Calculated properties

We ran EAM (force field) on a (0 0 1)-oriented NiAu surface in P4/nmm, #129 (thickness t = 20.8 Å) and found that its γ$_{surf}$ is 1.0 J m-2.

When the (001) surface of TlZnCl3 in C2/m (4.9 Å film) is calculated with r²SCAN+SOC (remark: doubtful: it includes the strain energy of another functional's geometry), the γ$_{surf}$ is 0.1 J m-2.

We ran r²SCAN+rVV10 on a (1 0 0)-oriented CoNi$_2$Au$_3$Sn$_6$ surface in C2/m, #12 (thickness t = 6.3 Å) (remark: doubtful: it includes the strain energy of another functional's geometry) and found that its γ$_{surf}$ is 1.4 J m-2.

We ran OFR2 on the (100) surface of GeSiC in I-4m2 (10.0 Å film) (remark: doubtful: it includes the strain energy of another functional's geometry) and found that its γ$_{surf}$ is 1.3 J m-2.

When a (1 0 0)-oriented CrRh$_3$ surface in I4/mmm, #139 (thickness t = 7.5 Å) is calculated with PBEsol, the γ$_{surf}$ is 2.8 J m-2.

When a (0 1 0)-oriented lithium monophosphide surface in P2$_1$/c, #14 (thickness t = 12.3 Å) is calculated with PBEsol, the γ$_{surf}$ is 0.8 J m-2.

When a (0 0 1)-oriented NaCl-type neodymium monophosphide surface (thickness t = 8.7 Å) is calculated with PBEsol (remark: doubtful: the run may have ended in a false, metastable or unconverged electronic or spin state), the γ$_{surf}$ is 0.9 J m-2.

When the (111) surface of YbIn3 in Pm-3m (5.3 Å film) is calculated with r²SCAN, the γ$_{surf}$ is 0.7 J m-2.

When a (1 1 0)-oriented Heusler YCu$_2$In surface (thickness t = 6.9 Å) is calculated with r²SCAN, the γ$_{surf}$ is 1.3 J m-2.

When a (1 0 1)-oriented zinc aluminum selenide surface in I-42m, #121 (thickness t = 14.6 Å) is calculated with vdW-DF2 (remark: doubtful: it includes the strain energy of another functional's geometry), the γ$_{surf}$ is 0.6 J m-2.

We ran PBEsol+SOC on a (1 0 0)-oriented PtNi$_8$ surface in I4/mmm, #139 (thickness t = 3.7 Å) and found that its γ$_{surf}$ is 2.5 J m-2.

We ran r²SCAN+SOC on the (110) surface of MgLa2N2 in I4/mmm (10.6 Å film) (remark: doubtful: it includes the strain energy of another functional's geometry) and found that its γ$_{surf}$ is 0.7 J m-2.

We ran BLYP on the (11-20) surface of Pt3Pd2Zn4 in P-3m1 (8.5 Å film) (remark: doubtful: it includes the strain energy of another functional's geometry) and found that its γ$_{surf}$ is 0.9 J m-2.

We ran r²SCAN+SOC on a (1 0 1)-oriented Ta$_4$NbIr$_5$ surface in P4/mmm, #123 (thickness t = 11.3 Å) (remark: doubtful: it includes the strain energy of another functional's geometry) and found that its γ$_{surf}$ is 3.0 J m-2.

When a (1 0 0)-oriented TiNi$_3$Al$_4$ surface in I4/mmm, #139 (thickness t = 3.9 Å) is calculated with HSE06 (remark: doubtful: it includes the strain energy of another functional's geometry), the γ$_{surf}$ is 1.7 J m-2.

We ran r²SCAN+SOC on a (1 1 0)-oriented HfZr$_3$N$_4$ surface in P4/mmm, #123 (thickness t = 6.8 Å) (remark: doubtful: it includes the strain energy of another functional's geometry) and found that its γ$_{surf}$ is 1.6 J m-2.